Simulation summary

According to DFT (r2SCAN), an O atom (bonded to 3 In and 1 Ga; 2.77 Å from the defect) at an O vacancy (charge 0; the missing O was bonded to 2 Ga and 3 Zn; nearest metals Zn at 1.7 Å, Ga at 1.7 Å, Ga at 2.3 Å, Zn at 2.4 Å and Zn at 2.5 Å) in amorphous InGaZnO4 of low density (5.53 g/cm³) (remark: not checked against measurements; a learned potential made the glass; with the core hole its sign may differ) has an initial-state contribution to the O 1s binding energy shift from the average over O atoms in the defect-free film of 0.36 eV and an initial-state O 1s core-level binding energy shift relative to the same atom in the defect-free structure of -0.27 eV.